Calculated properties

At the DFT-r2SCAN level, MgCdS$_{2}$ (#115) (-3.6% biaxial strain parallel to (001), zero out-of-plane strain) shows a strain energy of 28.09 meV per atom and a mean in-plane stress σ$_{∥}$ (positive = tensile) of -5.434 GPa. According to PET-OMAD-S (machine-learned potential), In$_{2}$GaP$_{3}$ (#119) ((001) plane strained biaxially by -1.5%) has a strain energy of 3.241 meV per atom and a mean in-plane stress σ$_{∥}$ (positive = tensile) of -1.473 GPa. According to PET-OMat-S (machine-learned potential), pyrochlore lutetium dititanate (+1% biaxial strain parallel to (001), zero out-of-plane strain) has a strain energy of 3.255 meV per atom and a mean in-plane stress σ$_{∥}$ (positive = tensile) of 4.444 GPa. According to DFT-r2SCAN, Na2LaBiTeS3 (Pm) (+1% uniaxial strain along [001], other dimensions held) has a strain energy of 0.610 meV per atom and a σ (uniaxial, tension positive) of 0.722 GPa. According to optB88-vdW, GaAl$_{3}$AsSb$_{3}$ (#156) (under uniaxial strain of +2.4% in the [0001] direction, other dimensions fixed) has a strain energy of 5.628 meV per atom and a σ (uniaxial, tension positive) of 2.501 GPa. According to DFT-PBEsol, B$_{4}$PAs$_{2}$Sb (#160) ((11$\bar{2}$0) plane strained biaxially by -0.5%) has a strain energy of 0.758 meV per atom and a mean in-plane stress σ$_{∥}$ (positive = tensile) of -1.739 GPa. At the rVV10 level, CdI2-type hafnium(IV) selenide (-3.6% biaxial strain parallel to (0001), zero out-of-plane strain) shows a strain energy of 30.76 meV per atom and a mean in-plane stress σ$_{∥}$ (positive = tensile) of -5.595 GPa. According to DFT-r2SCAN, Ra$_{2}$ZrSnO$_{6}$ (#225) ((001) plane strained biaxially by +1%) has a strain energy of 2.828 meV per atom and a mean in-plane stress σ$_{∥}$ (positive = tensile) of 2.960 GPa. According to r2SCAN+D3(BJ)-ATM, caesium silver bismuth chloride double perovskite ((001) plane strained biaxially by -1.6%) has a strain energy of 2.982 meV per atom and a mean in-plane stress σ$_{∥}$ (positive = tensile) of -1.009 GPa. According to MACE-MPA-0 (machine-learned potential), Ga$_{2}$S$_{2}$Te (#109) ((110) plane strained biaxially by +1.5%) has a strain energy of 1.914 meV per atom and a mean in-plane stress σ$_{∥}$ (positive = tensile) of 0.732 GPa. At the DFT-r2SCAN level, Cu$_{2}$ZnI$_{4}$ (#121) (uniaxial strain ε = -1% along [100]) shows a strain energy of 0.197 meV per atom and a σ (uniaxial, tension positive) of -0.203 GPa. At the DFT-r2SCAN level, monoclinic digallium trisulfide (uniaxial strain ε = -1.5% along [010]) shows a strain energy of 0.891 meV per atom and a σ (uniaxial, tension positive) of -0.862 GPa. At the DFT-r2SCAN level, delafossite CuAlO2 (R-3m) (+0.8% uniaxial strain along [11-20]) shows a strain energy of 0.562 meV per atom and a σ (uniaxial, tension positive) of 2.258 GPa. At the DFT-r2SCAN level, Ga$_{2}$SbS$_{4}$ (#87) ((001) plane strained biaxially by +2.4%) shows a strain energy of 3.477 meV per atom and a mean in-plane stress σ$_{∥}$ (positive = tensile) of 0.820 GPa. At the optB88-vdW level, GeSiC (Imm2) (+3% uniaxial strain along [100], other dimensions held) shows a strain energy of 10.78 meV per atom and a σ (uniaxial, tension positive) of 7.627 GPa. According to WC, In$_{4}$P$_{2}$AsSb (#156) ((0001) plane strained biaxially by -1%) has a strain energy of 2.563 meV per atom and a mean in-plane stress σ$_{∥}$ (positive = tensile) of -1.219 GPa.